| formula | space group | case | method | E_g (HSE06, α = 45%) [eV] |
|---|---|---|---|---|
| CsLiPb2 | R-3m | share: 45 | HSE06 with 45% exact exchange | 0.00 |